DFT results

[Stillinger-Weber (force field)] MoS2, sheet, on the lattice of MoSe2: lowest optical phonon frequency at Γ (imaginary shown as negative) = 260.6 cm^-1
[SevenNet-0 (machine-learned potential)] NiCoMn2P2 (P21/m), [001], [010] shear strain component = +3%: energy relative to the unstrained structure = 1.994 meV per atom, shear stress τ = 1.889 GPa